First-principles data

- bct Si [I4/mmm], at 2 GPa: DFT (PBEsol) (remark: without LO-TO splitting) maximum zone-center phonon frequency (no LO-TO splitting) 548 cm⁻¹ [expt.: Si (Fd-3m) at ambient pressure: highest zone-centre phonon 520 cm⁻¹ (Raman scattering)]
- PtSnS$_{3}$Te [P3m1]: rVV10 N(E) within ~0.2 eV of E$_{F}$ 0.194 states/eV per atom, G$_{VRH}$ 19.99 GPa, aggregate Young's modulus Y (VRH) 52.11 GPa, C$_{11}$ 118.9 GPa, C$_{12}$ 47.21 GPa, C$_{13}$ 31.89 GPa
- MgY2HfO6 [R-3], on the lattice of MgLa2HfO6: DFT (r2SCAN) theoretical band gap 4.81 eV
- VLiO$_{2}$ [P6$_{3}$/mmc], on the lattice of LiNbO2: DFT (r2SCAN) theoretical minimum direct band gap 1.127 eV
- Y2PdAg [Fm-3m]: DFT (PBEsol) E$_{form}$ -0.60 eV atom⁻¹
- GaNiCuBa [R3m]: GAM theoretical band gap 0.00 eV
- VCuAu$_{2}$Te$_{4}$ [P$\bar{4}$2m]: PET-MAD-S 1.6 (machine-learned potential) G$_{VRH}$ 15.83 GPa, aggregate Young's modulus Y (VRH) 41.32 GPa, C$_{11}$ 59.98 GPa, C$_{12}$ 26.82 GPa, C$_{13}$ 22.87 GPa, C$_{33}$ 53.89 GPa
- Sn$_{4}$Sr$_{3}$BaO$_{12}$ [P4/mmm]: DFT (PBEsol) conduction-band effective mass 0.19 m0
- AlCaBa$_{2}$ [P4mm]: DFT (r2SCAN) basal-plane ρλ 21.04 10⁻¹⁶ Ω m², ρλ along the c-axis 35.41 10⁻¹⁶ Ω m²
- Zr$_{2}$PbBaO$_{6}$ [Imm2]: DFT (PBEsol) volume 14.5 Å3/atom
- Al$_{5}$Rh$_{3}$Cu$_{2}$ [P4/mmm]: DFT (PBEsol) N(E) within ~0.2 eV of E$_{F}$ 0.277 states/eV per atom, G$_{VRH}$ 89.35 GPa, aggregate Young's modulus Y (VRH) 229.2 GPa, C$_{11}$ 269.5 GPa, C$_{12}$ 131.6 GPa, C$_{13}$ 136.9 GPa
- B7NAs6 [I-4m2]: DFT (PBEsol) volume 12.4 Å3/atom